With HSE06+D3, we obtain for FeF3·2H2O (C2/m) a calculated Eg (direct) of 5.03 eV and a density of 2.52 g/cm³.
With DFT-r2SCAN, we obtain for monoclinic LiCuO2 (#12) a calculated Eg (direct) of 1.13 eV.
Calculations on orthorhombic Na3(CO3)F (#24) with DFT-r2SCAN yield a calculated Eg (direct) of 4.32 eV.
With DFT-HSE06, we obtain for cubic Cs2InAsCl6 (#225) a calculated Eg (direct) of 0.55 eV.